r2SCAN run on Ba₂InGaO₅(011) slab [Imma] finished: ionization potential = 4.0 eV
r2SCAN run on Hf₂TiO₆(131̄) slab [P2₁/c] finished: ionization potential = 6.9 eV
r2SCAN+rVV10 run on Tl₉HoTe₆(001) slab [I4/m] (remark: 4f levels left out) finished: ionization potential = 4.5 eV
r2SCAN run on ZrSnO₄(111̄) slab [P2/c] finished: ionization potential = 7.2 eV
r2SCAN run on Ra₄Zr₃O₁₀(001) slab [I4/mmm] finished: ionization potential = 3.7 eV
r2SCAN run on Ga₄Al₂O₉(100) slab [C2/m] finished: ionization potential = 7.2 eV
r2SCAN run on rutile-type SiO₂(100) slab finished: ionization potential = 8.9 eV [lab value: SiO2 (amorphous): ionisation energy = 9.4 eV]
r2SCAN+rVV10 run on BaBiO₂Cl(010) slab [Cmcm] finished: ionization potential = 6.0 eV
r2SCAN run on Nd₃IO₇(011) slab [C222₁] (remark: 4f levels left out) finished: ionization potential = 4.9 eV
r2SCAN+rVV10 run on La2MgGeO6 [R-3], (10-14) surface finished: ionization potential = 6.4 eV
r2SCAN run on Ca₃TeO₆(011̄2) slab [R3̄] finished: ionization potential = 4.8 eV
r2SCAN+rVV10 run on CdIn₂GeAs₄(102) slab [I4̄2m] finished: ionization potential = 5.1 eV
r2SCAN+rVV10 run on CaCd4Te5 [P3m1], (11-20) surface finished: ionization potential = 5.5 eV
r2SCAN run on CuAl3P2Se2 [P-4m2], (001) surface finished: ionization potential = 6.1 eV
r2SCAN+rVV10 run on Sc3BO6 [Pnma], (021) surface finished: ionization potential = 7.1 eV
r2SCAN+D4 run on TiSe₅(010) slab [Cmcm] finished: ionization potential = 4.9 eV
r2SCAN run on Eu₂SiS₄(011) slab [P2₁/m] finished: ionization potential = 3.0 eV
r2SCAN run on Na₂BaGeO₄(101) slab [I4̄2m] finished: ionization potential = 4.1 eV
r2SCAN+rVV10 run on Rb₂HgSe₂(010) slab [Ibam] finished: ionization potential = 3.8 eV
r2SCAN+rVV10 run on KTlGeTe5 [I4/mcm], (100) surface finished: ionization potential = 5.0 eV
r2SCAN+rVV10 run on Zn3BeO4 [I-42m], (102) surface finished: ionization potential = 6.4 eV
r2SCAN run on Cu₂NiO₃(001) slab [Pmmn] finished: ionization potential = 4.3 eV
r2SCAN+rVV10 run on Zn(NH₃)CO₃(010) slab [Pna2₁] finished: ionization potential = 6.4 eV
r2SCAN run on BaWN3 [P21/c], (10-2) surface finished: ionization potential = 3.3 eV